| formula | case | functional | remark | result |
|---|---|---|---|---|
| heavily Se-doped GaN (P6₃mc) at a doping level of 6.1×10²⁰ cm⁻³ (1.39% of N replaced) | periodic array of neutral dopants, at the undoped r2SCAN lattice, site symmetry 3m | DFT-r2SCAN | not checked against measurements | average distance from Se to its nearest neighbors 2.322 Å; smallest interatomic separation between Se and its nearest neighbors (NN) 2.317 Å; longest first-neighbour distance around the selenium atom 2.337 Å; distance of Se from the ideal lattice position 0.04 Å; average first-shell distance around the replaced atom in the undoped lattice 1.948 Å |
| free-standing pentagonal PdS2 ML with Cl on one S site | - | DFT-HSE06 | such sites, shapes and spins missed their lab check | N_↑ − N_↓ (q = -1) 0.0 μ_B; nearest-neighbour Cl–Pd distance in charge state -1 2.38 Å; q_Bader(Cl), charge state -1 -0.45 e |
| CHCHCHCHCC adsorbed on the Mo(110) surface | - | RPBE//rev-vdW-DF2 | the same calculation in rev-vdW-DF2 missed its lab check | E_form using CH4 gas and H2 gas as references 6.47 eV |
| the gas-phase ligand exchange Rh(acac)3 + AlH3 → RhH(acac)2 + AlH2(acac) | acac: acetylacetonate | PBE0-D3(BJ)//ωB97X-D3(BJ) | not checked against measurements | enthalpy change from reactants to products at 298 K -197.9 kJ mol⁻¹ |